First-principles data

amorphous Al2O3 with 7.2 OH/nm², reaction Mo(CO)6 → Mo(CO)5* + CO at a full inhibitor layer of (dimethylamino)trimethylsilane (bound by SiMe3(NMe2) + H* → SiC3H9* + C2H7N; 2.7 per nm²), surface cell area 1.11 nm² | r2SCAN+rVV10 (remark: not checked against measurements; one patch of a glass that a learned potential made; the slab has a lower form) | reaction energy from the separated reactants to the adsorbed products: 1.44 eV
amorphous SiO2 with 4.1 OH per nm², reaction O-H* + HfCp2Cl2 → O-Hf(C5H5)2Cl* + HCl (HfCp2Cl2 = dichlorobis(cyclopentadienyl)hafnium) at a full inhibitor layer of acetic acid (bound by AcOH + OH* → C2H3O2* + H2O; 3.4 per nm²), less one molecule per cell,, 1.45 nm² cell | HSE06-D3(BJ)//r2SCAN+rVV10 (remark: not checked against measurements; an unconfirmed saddle; one patch of a glass that a learned potential made; the slab has a lower form) | energy of the transition state with respect to the separated reactants: 0.06 eV | activation barrier relative to the adsorbed state: 1.14 eV | change in transition-state energy on inhibition, inhibited minus uninhibited, most favourable site on each surface: 0.52 eV